First-principles data

reaction Rh(CH2CHCHCH2)(Cp)* + O* → Rh(Cp)* + CH2CHCHCH2O* on Rh(111)
functional: harmonic transition-state theory on r2SCAN+rVV10//rev-vdW-DF2
remark: the same calculation in rev-vdW-DF2 missed its lab check on barriers; DFT didn't follow the whole path; the slab's lower magnetic state isn't used
base-10 logarithm of the per-site forward rate constant in s⁻¹ at 200 °C and unit coverages: -10.9
base-10 logarithm of the per-site forward rate constant in s⁻¹ at 300 °C and unit coverages: -6.9
base-10 logarithm of the per-site forward rate constant in s⁻¹ at 400 °C and unit coverages: -4.0
log10 kb (s⁻¹ per site, unit coverages) at 300 °C: -5.9

loss of one F atom from adsorbed CF3 to the Ru(0001) surface, leaving CF2* and F*
functional: harmonic transition-state theory on rev-vdW-DF2
remark: this method missed its lab check on barriers
log10(kf/s⁻¹) at 200 °C: 11.8
log10(kf/s⁻¹) at 300 °C: 12.0
log10(kf/s⁻¹) at 400 °C: 12.1
log10 kb (s⁻¹ per site, unit coverages) at 300 °C: 6.7

H atom transfer from adsorbed C2H2 to the Si-terminated (112) surface of tetragonal MoSi2, leaving CHC*
functional: harmonic transition-state theory on r2SCAN+rVV10//rev-vdW-DF2
remark: the same calculation in rev-vdW-DF2 missed its lab check on barriers
log10(kf/s⁻¹) at 200 °C: 3.4
log10(kf/s⁻¹) at 300 °C: 5.2
log10(kf/s⁻¹) at 400 °C: 6.4
log10 kb (s⁻¹ per site, unit coverages) at 300 °C: 2.3
log10 of the probability of reaction per surface impingement from the gas at 300 °C: 0.0

surface reaction CH3NC(CH3)NC* + O* ⟶ CH2NC(CH3)NC* + OH* on the Ni(111) slab
functional: harmonic transition-state theory on r2SCAN+rVV10//rev-vdW-DF2
remark: the same calculation in rev-vdW-DF2 missed its lab check on barriers
base-10 logarithm of the per-site forward rate constant in s⁻¹ at 200 °C and unit coverages: 1.8
base-10 logarithm of the per-site forward rate constant in s⁻¹ at 300 °C and unit coverages: 3.6
base-10 logarithm of the per-site forward rate constant in s⁻¹ at 400 °C and unit coverages: 4.9
log10 kb (s⁻¹ per site, unit coverages) at 300 °C: 5.2

dissociation step cyclo[C(CH2CH3)(SiH3)CHCHCHCH]_ads → CpEt_ads + SiH3_ads on the NiSi(111) slab with Ni and Si in its terminating layer
functional: harmonic transition-state theory on rev-vdW-DF2
remark: this method missed its lab check on barriers; a much lower path may exist; only an estimate, as no saddle converged
log10(kf/s⁻¹) at 200 °C: -0.7
log10(kf/s⁻¹) at 300 °C: 2.2
log10(kf/s⁻¹) at 400 °C: 4.2
log10 kb (s⁻¹ per site, unit coverages) at 300 °C: -9.3
log10 of the probability of reaction per surface impingement from the gas at 300 °C: -2.3

the reaction Si3H8* + F* → SiH3SiH2SiH2* + HF* on Ru/Si-terminated CsCl-type RuSi(110)
functional: harmonic transition-state theory on r2SCAN+rVV10//rev-vdW-DF2
remark: the same calculation in rev-vdW-DF2 missed its lab check on barriers; an adsorbate has partly split; a lower minimum lies just before the saddle
base-10 logarithm of the per-site forward rate constant in s⁻¹ at 200 °C and unit coverages: -2.5
base-10 logarithm of the per-site forward rate constant in s⁻¹ at 300 °C and unit coverages: 0.2
base-10 logarithm of the per-site forward rate constant in s⁻¹ at 400 °C and unit coverages: 2.1

hydrogen transfer to the surface (Si3H8* → SiH3SiHSiH3* + H*) on Si-terminated CoSi2(111) with an initial Si adatom density of 16.1 nm⁻², in-plane cell area 1.12 nm²
functional: harmonic transition-state theory on rev-vdW-DF2
remark: this method missed its lab check on clean surfaces' barriers
log10(kf/s⁻¹) at 200 °C: 7.6
log10(kf/s⁻¹) at 300 °C: 8.4
log10(kf/s⁻¹) at 400 °C: 9.0
log10 kb (s⁻¹ per site, unit coverages) at 300 °C: 0.6
log10 of the probability of reaction per surface impingement from the gas at 300 °C: -4.1

splitting of COOH* into co-products CO* and OH* on the (321) face of molybdenum
functional: harmonic transition-state theory on RPBE//rev-vdW-DF2
log10(kf/s⁻¹) at 200 °C: 5.5
log10(kf/s⁻¹) at 300 °C: 6.8
log10(kf/s⁻¹) at 400 °C: 7.8
log10 kb (s⁻¹ per site, unit coverages) at 300 °C: -7.9

reaction ScCl* → Sc* + Cl* on Al/Sc-terminated Al3Sc(111) precovered with 12.1 N per nm², in-plane cell area 1.16 nm²
functional: harmonic transition-state theory on RPBE//rev-vdW-DF2
remark: the surface itself rearranges; the layer has a lower arrangement that the search missed; the barrier may be too high, as the path starts above the reactants' lowest state; the layer rearranges into a higher form than its reference, and a lower one may exist; may include a further rebuilding of the surface
log10(kf/s⁻¹) at 200 °C: -5.5
log10(kf/s⁻¹) at 300 °C: -2.4
log10(kf/s⁻¹) at 400 °C: -0.1

CH3CHC* → CH2CHC* + H* on the Al-terminated Al3Ti(110) surface
functional: harmonic transition-state theory on RPBE//rev-vdW-DF2
log10(kf/s⁻¹) at 200 °C: 0.7
log10(kf/s⁻¹) at 300 °C: 2.9
log10(kf/s⁻¹) at 400 °C: 4.5
log10 kb (s⁻¹ per site, unit coverages) at 300 °C: 6.5

elementary step SiCH3* → CH3* + Si* on the Si-terminated (10-12) surface of NbSi2
functional: harmonic transition-state theory on r2SCAN+rVV10//rev-vdW-DF2
remark: the same calculation in rev-vdW-DF2 missed its lab check on barriers; the surface itself rearranges
log10(kf/s⁻¹) at 200 °C: -6.2
log10(kf/s⁻¹) at 300 °C: -2.9
log10(kf/s⁻¹) at 400 °C: -0.6
log10 kb (s⁻¹ per site, unit coverages) at 300 °C: -0.3

the reaction CH2CC* → CH2* + C2* on N-terminated ε-TaN(10-11)
functional: harmonic transition-state theory on rev-vdW-DF2
remark: this method missed its lab check on barriers
log10(kf/s⁻¹) at 200 °C: -1.4
log10(kf/s⁻¹) at 300 °C: 1.2
log10(kf/s⁻¹) at 400 °C: 3.0
log10 kb (s⁻¹ per site, unit coverages) at 300 °C: 0.1

reaction TaH3(Cp)* → TaH3* + (Cp)* on Si-terminated TaSi2(10-12)
functional: harmonic transition-state theory on RPBE//rev-vdW-DF2
remark: the surface itself rearranges; a much lower path may exist; DFT didn't follow the whole path
log10(kf/s⁻¹) at 200 °C: -15.4
log10(kf/s⁻¹) at 300 °C: -10.5
log10(kf/s⁻¹) at 400 °C: -7.0
log10 kb (s⁻¹ per site, unit coverages) at 300 °C: 1.6

the reaction Ti(NH3)F3* → Ti(NH3)F2* + F* on N/Ti-terminated TiN(100)
functional: harmonic transition-state theory on r2SCAN+rVV10//rev-vdW-DF2
remark: the same calculation in rev-vdW-DF2 missed its lab check on barriers
log10(kf/s⁻¹) at 200 °C: 0.1
log10(kf/s⁻¹) at 300 °C: 2.2
log10(kf/s⁻¹) at 400 °C: 3.7
log10 kb (s⁻¹ per site, unit coverages) at 300 °C: 7.2

decomposition of adsorbed CCCCC to adsorbed CCC and adsorbed C2 on Al/Ir-terminated IrAl(110)
functional: harmonic transition-state theory on r2SCAN+rVV10//rev-vdW-DF2
remark: the same calculation in rev-vdW-DF2 missed its lab check on barriers
log10(kf/s⁻¹) at 200 °C: -0.3
log10(kf/s⁻¹) at 300 °C: 1.9
log10(kf/s⁻¹) at 400 °C: 3.4
log10 kb (s⁻¹ per site, unit coverages) at 300 °C: 0.1

conversion of the ring species cyclo[CH2CH2CH2CH2CH]* to cyclo[CH2CH2CH2CHCH]* with release of H* onto Ir(211)
functional: harmonic transition-state theory on optB88-vdW//rev-vdW-DF2
remark: the same calculation in rev-vdW-DF2 missed its lab check on barriers
log10(kf/s⁻¹) at 200 °C: 13.0
log10(kf/s⁻¹) at 300 °C: 13.0
log10(kf/s⁻¹) at 400 °C: 13.0
log10 kb (s⁻¹ per site, unit coverages) at 300 °C: 4.7